First-principles data

compound & functional & remark & result \\
\hline
single Cu adatom at a B-type step on Cu(111) with 50% Ru in the edge row, at every other site & transition-state theory on PBEsol & the same calculation in r2SCAN+rVV10 missed its lab check on barriers; the added element's arrangement is assumed; the prefactor is assumed, and may be tenfold off & k$_{ex}$,down per path (T = 25 °C) 7.1e+10 s⁻¹ \\
a single Ru adatom at a B step (with a triangular microfacet), with Co in every third site of its edge, of Ru(0001) & transition-state theory on PBEsol & the same calculation in r2SCAN+rVV10 missed its lab check on barriers; functionals disagree on its spin; the added element's arrangement is assumed; the prefactor is assumed, and may be tenfold off & k$_{ex}$,down per path (T = 25 °C) 690000 s⁻¹; k$_{ex}$,down per path (T = 100 °C) 1.5e+07 s⁻¹; k$_{ex}$,down per path (T = 250 °C) 5.3e+08 s⁻¹; k$_{ex}$,down per path (T = 400 °C) 3.7e+09 s⁻¹ \\
single Ir adatom at a B-type step on Ir(111) with 50% Sn in the edge row, at every other site & transition-state theory on r²SCAN+rVV10 & this method missed its lab check on barriers; the search for paths was incomplete; the adatom is metastable, as it's lower once it enters or rearranges the surface; a saddle lies slightly off the traced path; the program warned about an electronic state; the added element's arrangement is assumed; the prefactor is assumed, and may be tenfold off & k$_{ex}$,down per path (T = 25 °C) 1.5e+07 s⁻¹; k$_{ex}$,down per path (T = 100 °C) 1.6e+08 s⁻¹; k$_{ex}$,down per path (T = 250 °C) 2.5e+09 s⁻¹; k$_{ex}$,down per path (T = 400 °C) 1.1e+10 s⁻¹ \\
a single Rh adatom at a B step (with a triangular microfacet), with Ni in every second site of its edge, of Rh(111) & transition-state theory on RPBE with PBEsol's prefactor & the same calculation in r2SCAN+rVV10 missed its lab check on barriers; the program warned about an electronic state; functionals disagree on its spin; the slab's magnetism may be an artefact; the added element's arrangement is assumed; the prefactor is assumed, and may be tenfold off & k$_{ex}$,down per path (T = 25 °C) 2.1e+09 s⁻¹; k$_{ex}$,down per path (T = 100 °C) 8.6e+09 s⁻¹; k$_{ex}$,down per path (T = 250 °C) 4.3e+10 s⁻¹; k$_{ex}$,down per path (T = 400 °C) 1e+11 s⁻¹ \\
single Ti adatom at a close-packed step of Mo(110) & transition-state theory on RPBE with r²SCAN+rVV10's prefactor & the same calculation in r2SCAN+rVV10 missed its lab check on barriers; the prefactor is assumed, and may be tenfold off & k$_{ex}$,down per path (T = 25 °C) 0.050 s⁻¹; k$_{ex}$,down per path (T = 100 °C) 30 s⁻¹; k$_{ex}$,down per path (T = 250 °C) 43000 s⁻¹; k$_{ex}$,down per path (T = 400 °C) 2.4e+06 s⁻¹ \\